DFT results

* interstitial H in non-crystalline Ga-Zn oxide of metal ratio Ga:Zn = 1:2, charge -1, as a hydroxyl whose O is bonded to Zn at 1.98 Å, Zn at 2.05 Å, Ga at 2.26 Å, with the next O 1.43 Å from H: r2SCAN meta-GGA (remark: a learned potential made the glass; this method's wavenumbers just missed their lab check) harmonic O-H stretching frequency 2424 cm-1, bond length d(O-H) 1.033 Å, net charge on H by Bader partitioning 0.63 e
* amorphous indium gallium zinc oxide (In:Ga:Zn = 3:1:1 in atomic ratio) with interstitial hydrogen, charge +1, as a hydroxyl whose O is bonded to Ga at 1.99 Å, In at 2.21 Å, In at 2.51 Å, with the next O 1.97 Å from H: r2SCAN meta-GGA (remark: a learned potential made the glass; this method's wavenumbers just missed their lab check) harmonic O-H stretching frequency 3408 cm-1, bond length d(O-H) 0.982 Å, net charge on H by Bader partitioning 0.61 e
* H at an interstitial site in a-InGaZnO$_{4}$, charge -1, as a hydroxyl whose O is bonded to Zn at 2.04 Å, Ga at 2.06 Å, Ga at 2.20 Å, with the next O 1.86 Å from H: r2SCAN meta-GGA (remark: a learned potential made the glass; this method's wavenumbers just missed their lab check) harmonic O-H stretching frequency 3501 cm-1, bond length d(O-H) 0.977 Å, net charge on H by Bader partitioning 0.60 e
* interstitial H in non-crystalline Ga-Zn oxide of metal ratio Ga:Zn = 5:1, charge -1, as a hydroxyl whose O is bonded to Ga at 1.99 Å, Zn at 2.07 Å, Zn at 2.16 Å, with the next O 2.38 Å from H: r2SCAN meta-GGA (remark: a learned potential made the glass; this method's wavenumbers just missed their lab check) harmonic O-H stretching frequency 3617 cm-1, bond length d(O-H) 0.973 Å, net charge on H by Bader partitioning 0.60 e
* amorphous indium gallium zinc oxide (In:Ga:Zn = 2:1:2 in atomic ratio) with interstitial hydrogen, charge +1, as a hydroxyl whose O is bonded to In at 2.17 Å, In at 2.31 Å, with the next O 2.66 Å from H: r2SCAN meta-GGA (remark: a learned potential made the glass; this method's wavenumbers just missed their lab check) harmonic O-H stretching frequency 3704 cm-1, bond length d(O-H) 0.969 Å, net charge on H by Bader partitioning 0.56 e
* interstitial H in amorphous In-Ga oxide (In:Ga = 1:2), charge -1, as a hydroxyl whose O is bonded to Ga at 2.08 Å, Ga at 2.09 Å, In at 2.26 Å, with the next O 2.43 Å from H: r2SCAN meta-GGA (remark: a learned potential made the glass; this method's wavenumbers just missed their lab check) harmonic O-H stretching frequency 3706 cm-1, bond length d(O-H) 0.969 Å, net charge on H by Bader partitioning 0.57 e
* interstitial H in non-crystalline In-Ga oxide of metal ratio In:Ga = 1:1, charge -1, as a hydroxyl whose O is bonded to Ga at 2.01 Å, In at 2.13 Å, In at 2.44 Å, with the next O 1.77 Å from H: r2SCAN meta-GGA (remark: a learned potential made the glass; this method's wavenumbers just missed their lab check) harmonic O-H stretching frequency 3330 cm-1, bond length d(O-H) 0.982 Å, net charge on H by Bader partitioning 0.59 e
* amorphous indium gallium zinc oxide (In:Ga:Zn = 10:1:1 in atomic ratio) with interstitial hydrogen, charge +1, as a hydroxyl whose O is bonded to In at 2.29 Å, In at 2.34 Å, In at 2.43 Å, with the next O 2.41 Å from H: r2SCAN meta-GGA (remark: a learned potential made the glass; this method's wavenumbers just missed their lab check) harmonic O-H stretching frequency 3600 cm-1, bond length d(O-H) 0.974 Å, net charge on H by Bader partitioning 0.57 e